First-principles data

Li3BrI2 (Imm2, No. 44) by LDA -> calculated VBM–CBM gap 4.0 eV
Mn2Fe3Ni5 (P4/mmm, No. 123) by r2SCAN (remark: doubtful: it relaxed to a cell whose proportions differ from the given one's by over 8%) -> calculated VBM–CBM gap 0.0 eV
GdAgO2 (P63/mmc) by r2SCANh -> calculated VBM–CBM gap 3.7 eV
RbCN (R3m, No. 160), same cell size and shape as KCN by HSE12 -> calculated VBM–CBM gap 6.9 eV
SrCaAu2Pb2 (P-3m1) by HSE06 -> calculated VBM–CBM gap 0.0 eV
RbScGaF7 (Amm2, No. 38), +2.4% [001] uniaxial strain by DD-r2SCANH -> calculated VBM–CBM gap 10.2 eV
SrCaIr2O6 (C2/m, No. 12) by PBEsol -> calculated VBM–CBM gap 0.0 eV
NbSi2O6 (P-31m, No. 162) by r2SCAN+rVV10 -> calculated VBM–CBM gap 0.0 eV
TiSe (Pnma, No. 62), -3.6% equibiaxial strain in (001) by LAK -> calculated VBM–CBM gap 0.0 eV
Ba2Nb5O9 (P4/mmm, No. 123), +0.75% equibiaxial strain in (100) by HSE06 -> calculated VBM–CBM gap 0.0 eV
Sc3ZrIn2C2 (P-3m1, No. 164) by MS-PBEl -> calculated VBM–CBM gap 0.0 eV
Sr3Ca3Pb10 (C2, No. 5), same cell size and shape as Sr3Ca3Sn10 by r2SCAN -> calculated VBM–CBM gap 0.0 eV
Ca2Ta2Ni11Pd (I4/mmm, No. 139) by r2SCAN -> calculated VBM–CBM gap 0.0 eV
Zr6GaSi (P-6m2, No. 187) by HSEsol -> calculated VBM–CBM gap 0.0 eV
BeZnSn2As4 (I-42m) by PBEsol (remark: doubtful: the gap is so narrow that the bands may be crossed or inverted) -> calculated VBM–CBM gap 0.1 eV
VTiMoS6 (P3m1), on the lattice of WTiMoS6 by LDA -> calculated VBM–CBM gap 0.0 eV